* Al(CH3CH(CH2)CH3)3 adsorbed on Al-terminated θ-CuAl2(001) precovered with 21.9 Cu per nm², 1.83 nm² of surface per periodic cell: rev-vdW-DF2 (remark: the layer has a lower arrangement that the search missed; the layer is metastable) shortest Al-Cu distance (adsorbate Al, surface Cu) 2.43 Å, shortest C-Cu distance (adsorbate C, surface Cu) 2.12 Å, length of the longest Al-C bond within the adsorbed species 2.21 Å, longest intra-adsorbate C-C bond length 1.54 Å
* AlMe2(OiPr) adsorbed on bare Cu(111), undissociated, 0.67 molecules/nm²: r2SCAN+rVV10 shortest adsorbate–surface Al–Cu distance 2.65 Å, shortest adsorbate–surface O–Cu distance 2.01 Å, largest change in Al-O bond length on adsorption 0.101 Å, largest change in Al-C bond length on adsorption 0.034 Å, largest change in C-O bond length on adsorption 0.019 Å